Calculated properties

1. TaPt5 [Cmmm]: PBEsol cell volume per atom 15.3 A^3/atom
2. KLi2PS4 [I-42m], on the lattice of KLi2AsS4: r2SCAN softest optical mode frequency at q = 0 (negative if unstable) 88.09 1/cm, ⟨ε<sub>∞</sub>⟩ 3.731, long-wavelength refractive index n<sub>∞</sub> averaged over polarisation directions 1.932, birefringence (n<sub>e</sub> − n<sub>o</sub>) 0.004
3. Ru<sub>4</sub>Al<sub>3</sub>In<sub>9</sub> [P1, #1]: r2SCAN a-axis length 6.935 Å, unit cell dimension b 6.966 Å, c-axis lattice parameter 6.971 Å, crystallographic density D<sub>x</sub> 7.498 g/cm³, mean distance to the closest neighbouring atom 2.607 Å, minimum first-shell coordination distance d<sub>min</sub> of In 2.618 Å
4. Be<sub>2</sub>SnSiAs<sub>4</sub> [I-4, #82], -0.8% biaxial strain parallel to (110): r2SCAN+rVV10 ΔE vs. the undeformed cell 1.452 meV/atom, mean in-plane stress (negative in compression) -1.440 GPa
5. HfAu2 [I4/mmm]: HSE06 softest optical mode frequency at q = 0 (negative if unstable) 94.86 1/cm
6. orthorhombic SrZrO<sub>3</sub> [Pnma, #62], -1% biaxial strain parallel to (001): r2SCAN+D3(BJ)-ATM+SOC ΔE vs. the undeformed cell 2.508 meV/atom, mean in-plane stress (negative in compression) -2.941 GPa
7. SrZn<sub>2</sub>Ge<sub>2</sub> [P-3m1, #164]: HSE06 formation energy per atom -0.18 eV/atom
8. CsNbO<sub>3</sub> [R3m, #160]: DSH calculated lowest direct band-gap energy E<sub>dir</sub> 6.158 eV